{"formula": "polar Pca2₁ HfO2 containing Na on 6.25% of cation sites together with compensating O-site vacancies on 4.69% of O sites", "case": "zero pressure, one Hf30Na2O61 SQS", "xc": "HSE", "remark": "not checked against measurements; the polar phase is strongly distorted", "calculated band gap (counting any defect levels) [eV]": 5.6}
{"formula": "bilayer of GaSe-type GaInS2 (S-In-Ga-S from the bottom) on SnSe2 in AbC AbbA stacking", "case": "registry given bottom first, anions in caps, strained to a shared lattice constant a", "xc": "HSE06 on r2SCAN+rVV10 geometries", "remark": "not checked against measurements", "valence band edge relative to the vacuum level above the top surface (at 0.22 of the distance from Γ to M) [eV]": -6.044, "fraction of the VBM probability density in layer 1 from the bottom [%]": 100, "fraction of the VBM probability density in layer 2 from the bottom [%]": 0.00, "CBM energy at the M point referenced to the top-surface vacuum level [eV]": -4.642, "projected weight of the lowest-energy conduction band state on layer 1 from the bottom [%]": 97, "projected weight of the lowest-energy conduction band state on layer 2 from the bottom [%]": 3}
{"formula": "KTaO3 (perovskite)", "case": "(111) thin film under +2% biaxial strain, SG Cm, pseudocubic a ≤ b ≤ c", "xc": "GGA-PBEsol", "remark": "not checked against measurements; functionals disagree on how polar it is", "mean polar displacement Δ_Ta along a [Å]": 0.044, "mean Ta polar displacement along the b axis [Å]": 0.044, "mean Ta polar displacement along the c axis [Å]": 0.063}
{"formula": "gaseous Cd(OH)", "case": "name: hydroxocadmium", "xc": "G0W0@ωB97X-D3(BJ)//ωB97X-D3(BJ)", "remark": "not checked against measurements", "negative of the energy of occupied level 1 relative to vacuum, counted from the highest, degenerate levels grouped [eV]": 8.3, "negative of the energy of occupied level 2 relative to vacuum, counted from the highest, degenerate levels grouped [eV]": 10.2, "negative of the energy of occupied level 3 relative to vacuum, counted from the highest, degenerate levels grouped [eV]": 10.4, "negative of the energy of occupied level 4 relative to vacuum, counted from the highest, degenerate levels grouped [eV]": 11.3, "negative of the energy of occupied level 5 relative to vacuum, counted from the highest, degenerate levels grouped [eV]": 14.3, "negative of the energy of occupied level 6 relative to vacuum, counted from the highest, degenerate levels grouped [eV]": 18.2}